formula; space group; method; remark; result
Ra₃Cr₂Se₆; R-3c; r2SCAN; -; "largest local moment 2.99 μ_B; magnetization 0.00 T; magnetic energy difference ΔE = E_other − EFM (lowest-energy other order) -8 meV per magnetic atom"
MoCr₃; Cmcm; r2SCAN; -; "largest local moment 2.60 μ_B; magnetization 0.02 T; unsigned degree of spin polarisation at EF 5 %"
Sc₄C₂S; Cmcm; r2SCAN; -; "largest local moment 0.15 μ_B; magnetization 0.00 T; unsigned degree of spin polarisation at EF 0.00 %; magnetic energy difference ΔE = E_other − EFM (lowest-energy other order) -8 meV per magnetic atom"
La₃Mg₄Si₄; Immm; r2SCAN; the magnetic order is undecided; "largest local moment 0.05 μ_B; magnetization 0.02 T; unsigned degree of spin polarisation at EF 21 %"